Calculated properties

r2SCAN+rVV10 gives the reaction Ru(C5H5)* + H2 → RuH(C5H5)* + H* (with that H on an atom that held the fragment) on amorphous SiO2 with 4.1 OH per nm², carrying the product of O-H* + RuCp2 → O-Ru(C5H5)* + CpH (1.45 nm² cell) (remark: one patch of a glass that a learned potential made; the precursor's own reaction is doubtful; the slab has a lower form) a H–O separation at the saddle point for the bond that forms of 1.16 Å, a Ru–H separation at the saddle point for the bond that forms of 1.73 Å, a transition-state distance of the cleaved H-H bond of 1.12 Å and a lower bound on the imaginary frequency along the reaction coordinate at the transition state of 480 cm-1.